{"formula": "CrGeO5Y", "sg": "Pbam, no. 55", "xc": "DFT-r2SCAN", "Néel point [K]": 34, "spin-wave bandwidth [meV]": 27, "fastest spin-wave speed [km/s]": 11}
{"formula": "amorphous Sc0.7Y0.3O1.5 on a 4H-SiC substrate", "xc": "DFT-r2SCAN", "remark": "a learned potential made the glass", "density of the dielectric [g/cm^3]": 4.107, "electronic dielectric constant of the gate insulator": 4.063}
{"formula": "At3Mo", "sg": "P63/mcm, no. 193", "xc": "DFT-r2SCAN", "remark": "With all its spins parallel, the crystal lies 187 meV per spin above this order in r2SCAN+rVV10, which is far more than in the model. So its spins don't follow the model, and none of these values can be relied on", "T_MF [K]": 401, "Curie–Weiss temperature [K]": -199}
{"formula": "IrNiTa", "sg": "P63/mmc, no. 194", "case": "193Ir Mössbauer parameters", "xc": "DFT-r2SCAN", "electric quadrupole splitting at the iridium nucleus [mm/s]": -3.89, "principal component of the electric field gradient at the iridium site [×10²¹ V/m²]": -25.2, "asymmetry parameter η of the Ir EFG tensor": 0.00}
{"formula": "Al3IrNi2Ti3", "sg": "P-62m, no. 189", "xc": "DFT-r2SCAN", "principal component of the electric field gradient at the iridium site [×10²¹ V/m²]": 27.5, "asymmetry parameter η of the Ir EFG tensor": 0.00, "modulus of the iridium nuclear quadrupole coupling e²Qq/h [MHz]": 543, "highest pure quadrupole resonance frequency of iridium [MHz]": 272}
{"formula": "foordite Nb2O6Sn", "case": "V_O, Wyckoff site 8f, x = 0.07, y = 0.08, z = 0.59", "xc": "r2SCAN with HSE06 band edges", "remark": "further charges may be stable", "transition level (2+/0) below E_c [eV]": 0.66}
{"formula": "CsMgMoCl6", "sg": "P312", "xc": "r2SCAN + spin-orbit coupling", "magnetocrystalline anisotropy K [MJ/m³]": -0.0073, "magnetic anisotropy ΔE [meV per magnetic atom]": -0.013}
{"formula": "F6HgNa2", "sg": "Pnnm, no. 58", "xc": "DFT-r2SCAN", "principal component of the electric field gradient at the mercury site [×10²¹ V/m²]": 5.20, "asymmetry parameter η of the Hg EFG tensor": 0.99}
{"formula": "non-crystalline Ge–Sb–Te–Se (31 at.% Ge, 23 at.% Sb, 30 at.% Te and 16 at.% Se)", "xc": "r2SCAN with HSE06's shift", "remark": "a learned potential made the glass; this method failed a lab check: Tauc gap, between like materials", "theoretical Tauc gap energy E_T [eV]": 0.586}
{"formula": "RbK2PtO4", "sg": "I-4m2", "xc": "r2SCAN + spin-orbit coupling", "magnetic anisotropy ΔE [meV per magnetic atom]": 19}
{"formula": "Ag2AuZn", "sg": "P4/mmm, no. 123", "case": "197Au Mössbauer parameters", "xc": "DFT-r2SCAN", "electric quadrupole splitting at the gold nucleus [mm/s]": -0.90, "principal component of the electric field gradient at the gold site [×10²¹ V/m²]": -8.50, "asymmetry parameter η of the Au EFG tensor": 0.00}
{"formula": "CrF6Zn", "sg": "R-3, no. 148", "xc": "r2SCAN + spin-orbit coupling", "magnetocrystalline anisotropy K [MJ/m³]": -0.61, "magnetic anisotropy ΔE [meV per magnetic atom]": -0.36}
{"formula": "DyFO", "sg": "R-3m, no. 166", "case": "V_Dy", "xc": "r2SCAN with HSE06 band edges", "remark": "4f levels left out", "triple donor level (3+/2+) above E_v [eV]": 0.43}
{"formula": "NiPt6Rh2", "sg": "C2/m, no. 12", "xc": "r2SCAN + spin-orbit coupling", "magnetocrystalline anisotropy K [MJ/m³]": 2.10, "magnetic anisotropy ΔE [meV per magnetic atom]": 0.57, "anisotropy field B_a [T]": 13, "magnetic hardness parameter κ": 3.98, "upper bound on (BH)_max [kJ/m³]": 33}
{"formula": "CuInSe2", "sg": "P3m1, no. 156", "xc": "r2SCAN+rVV10", "vibrational Helmholtz free energy at 200 K [meV/atom]": -8}
{"formula": "Fm-3m lead sulfide (111) on top of P-3m1 lanthanum oxysulfide (0001)", "xc": "r2SCAN+rVV10 with HSE06 band edges", "remark": "this method missed its lab check", "conduction band step from La2O2S to PbS [eV]": -2.06}